HSE06 ΔSCF on r²SCAN+rVV10 geometries gives a C atom (in a molecule with no bond to the surface; bonded to H, O and C) of intact adsorbed MeCHO on amorphous SiO2 with 4.1 OH per nm² (coverage 0.69 per nm²) (remark: its lab check passed, but had no case like this; one small patch, and a learned potential made the glass; the surface is metastable, as it has a lower form; at best metastable, as a reacted form is lower; less sure, as electrons probably drifted into a level that the hole pulls down) a C 1s core-level binding energy (CLBE, from the surface's pre-adsorption vacuum level, aligned to one measured peak) of 294.62 eV.